First-principles data

## TaN [P-62m, No. 189], vacancy-mediated lanthanum diffusion, Ta-site substitutional–vacancy pair, vacancy also on the Ta site
RPBE on r2SCAN geometries results
remark: not checked against measurements; may not be converged with the cell's size; a structure wasn't relaxed in its final electronic state
solute-vacancy binding energy (positive if they attract): 0.35 eV